At the HSE06+D3 level, In11IrSe36Si12 (No. 150) shows a volume of 23.3 Å³/atom. At the r2SCAN+rVV10 level, the (010) surface plane of betaII-lithium orthovanadate shows a surface energy of 0.62 J/m2. According to r2SCAN, B13Be3N15 (No. 160) has a calculated least direct gap of 2.09 eV. At the r2SCAN level, the (112) surface plane of AlRe4V2W (No. 139) shows a surface energy of 3.57 J/m2. According to r2SCAN, tetragonal chromium monoboride (remark: the magnetic order is undecided) has a largest atomic moment of 0.45 μB, a magnetisation of 0.00 T, a size of the spin polarisation at Fermi level of 0.00 % and a lead of parallel spins over the best other order of -2 meV per magnetic atom. At the r2SCAN level, the (111) surface of L12 ScAl3 (Pm-3m) shows a work function of 4.37 eV. According to r2SCAN, Bi2KTa4Ti2 (No. 139) has a magnetic moment of 0.00 μB/atom. At the r2SCAN level, LiInS2 (lithium thioindate) (No. 141) shows a calculated least direct gap of 1.98 eV. In the lab, LiInS2 (orthorhombic, Pna21) shows a band gap of 3.57 eV. According to r2SCAN+rVV10, Pd7Bi8 (P-3m1) has a volume of 23.2 Å³/atom. According to a fit to the RPA's screening (on r2SCAN's bands), GaLiN4Sr2Zn2 (No. 11) has an inverse range of the screening of 1.36 Å⁻¹. At the HSE06 level, SiC (silicon carbide) (No. 186) shows a calculated least direct gap of 4.60 eV and a density of 3.24 g/cm³. When SiC (cubic, F-43m) is measured, the smallest direct gap is 6.0 eV (300 K). When SiC (phase not stated) is measured, the density is 3.21 g/cm³ (platelets). At the r2SCAN level, NbO5Sb (No. 9) shows an electron self-trapping energy of 0.30 eV and a depth of the self-trapped electron's level of 0.95 eV. At the r2SCAN level, Tc2TiV2 (No. 139) shows a density of 8.21 g/cm³, an energy above competing phases of -35 meV/atom, a cohesive energy of 5.78 eV/atom and a states at Fermi level of 0.45 per eV per atom. According to r2SCAN, Li5NaO3 (No. 129) has a bulk modulus of 81 GPa. According to r2SCAN, Cu6MgO8 (Fm-3m) (remark: the magnetic order is undecided) has a largest atomic moment of 0.46 μB, a magnetisation of 0.13 T, a size of the spin polarisation at Fermi level of 64 % and a lead of parallel spins over the best other order of -12 meV per magnetic atom. According to r2SCAN+rVV10, Al2Cd2F12LiNa (No. 142) has a density of 4.28 g/cm³, an energy above competing phases of 50 meV/atom and a cohesive energy of 4.55 eV/atom.